First-principles data

Crystal, System, Functional, Remark, Result
SiCl4 on GaN(0001) carrying F at a 3:4 ratio to the top Ga atoms, 0.95 intact molecules per nm², r2SCAN+rVV10, "partly dissociated, with a bond stretched by over 18%; the slab has an unscreened polarization field; at best metastable, as a reacted form is lower in r2SCAN+rVV10; a bond of the surface opens", "q_ads (Bader, net) 0.49 e; adsorbate-induced shift of the vacuum level -0.15 eV"
O-precovered Ru(0001) (11.8 O per nm²) with adsorbed H2, simulation cell of 1.02 nm² in the surface plane, rev-vdW-DF2, "a stray imaginary mode, so a lower structure may lie near", total net Bader charge summed over the adsorbate atoms 0.00 e; change in surface work function after adsorption -0.02 eV; highest unscaled harmonic adsorbate frequency ω_max 4277 cm^-1
SiH3SiHSiH3 adsorbed on Si-terminated IrSi(011) (axes b < a < c), -, rev-vdW-DF2, "an adsorbate has partly split; some starts fell apart, so it may be short-lived", total net Bader charge summed over the adsorbate atoms 0.67 e; Δφ on adsorption at 1.57 nm² per adsorbate -0.25 eV; highest unscaled harmonic adsorbate frequency ω_max 2147 cm^-1
HfHNCl/HfN(100) with mixed Hf/N termination, -, rev-vdW-DF2, -, total net Bader charge summed over the adsorbate atoms -0.92 e; Δφ on adsorption at 1.03 nm² per adsorbate 0.55 eV; highest unscaled harmonic adsorbate frequency ω_max 1333 cm^-1